Calculated properties

We ran LDA on r2SCAN+rVV10 geometries on a free-standing (111) slab of polar orthorhombic (Pca21) ZrO2 with 8 cation layers (unpassivated film, lattice optimized in the film plane, pre-relaxation areas, c is the polar axis) (remark: not checked against measurements; includes the effect of the field from its faces' net charge) and found that its slab energy in excess of the bulk crystal divided by the total area of both surfaces is 1.569 J/m2 and its relative energy with the bulk monoclinic (P21/c) phase set to zero is 320.2 meV per cation. When a free-standing (011) slab of polar orthorhombic (Pca21) HfO2 with 8 cation layers (c as the polar axis, uptake of 1 HCl per surface in a 37 Å² cell) is calculated with r2SCAN+rVV10 (remark: not checked against measurements; includes the effect of the field from its faces' net charge; it may have no barrier to the lower form; only metastable), the slab energy in excess of the bulk crystal and free HCl at 0 K, divided by the total area of both surfaces is 1.058 J/m2, the energy with respect to the bulk monoclinic (P21/c) phase and isolated HCl at 0 K is 351.2 meV per cation and the excess energy over the most stable geometry identified for the same slab is 31 meV per cation.